Computed values

With r2SCAN, we obtain for hexagonal LaIr6B4 (No. 191) a G of 127.9 GPa and a Young's modulus (Y) of 327 GPa.
Calculations on the (213) surface of Ag2ZnSnTe4 (I-4) with r2SCAN+rVV10 (remark: may be polar) yield a surface energy of 0.48 J/m^2.